Computed values

Formula	Space group	Case	Method	Result
hafnon (hafnium(IV) silicate)	-	substitutional La impurity at the Hf site complexed with a substitutional B impurity at the Si site	DFT-r2SCAN	binding energy Eb (B_{Si}¹⁺ + La_{Hf}¹⁻ -> (B_{Si}–La_{Hf})⁰, positive means attraction) 1.16 eV; binding energy Eb (B_{Si}⁰ + La_{Hf}¹⁻ -> (B_{Si}–La_{Hf})¹⁻, positive means attraction) 0.51 eV; binding energy Eb (B_{Si}¹⁻ + La_{Hf}¹⁻ -> (B_{Si}–La_{Hf})²⁻, positive means attraction) -0.06 eV
Ni₄MgO₈(011̄2) slab	R3̄m, #166	2 O termination above MgNi₂, from the bulk band edges	DFT-HSE06	E_vac − E_VBM 8.2 eV
alpha-lanthanum carbide(101) slab	-	a half-occupied layer of La termination above C	DFT-r2SCAN	E_surf 1.5 J m⁻²
Sr₀.₁₂₅Ca₀.₈₇₅SiO₃	P1̄, #2	random-alloy phase	DFT-r2SCAN	mixing energy 1.6 meV per atom; alloy interaction parameter 0.072 eV per shared site; density 3.18 g cm⁻³; deviation from Vegard's law, (V − V_Vegard)/V_Vegard 0.1 %